DFT results

Within r2SCAN, the (0001) surface plane of CaMgPt2Si2 (P-3m1) (outermost layer half a plane of Ca, subsurface PtSi) is found to have an E_surf of 1.2 J m⁻².
Within r2SCAN, the (10-11) surface plane of Hf2Ta2Al3 (P6/mmm) (outermost layer half a plane of Al, subsurface Ta) is found to have an E_surf of 2.4 J m⁻².
Within r2SCAN, the (10-10) surface plane of WFe2 Laves phase (outermost layer half a plane of Fe, subsurface 2 Fe and W2Fe) is found to have an E_surf of 2.9 J m⁻².
The (100) surface plane of Ba2ZnSbP (P21/m) (outermost layer P, subsurface Ba) was studied in r²SCAN+rVV10, where its E_surf equals 0.4 J m⁻².